Au(001) on a Sr2TiO4(001) substrate
functional: r2SCAN+rVV10
remark: this method failed a lab check: a work of adhesion's change between two substrates
work of separation: 0.89 J/m²
work of adhesion (at most twice the metal's surface energy): 0.89 J/m²
contact angle: 111 degrees

CuAlTe2(110)/ZnTe(110) heterojunction
functional: HSE06
valence offset (film less substrate): 0.23 eV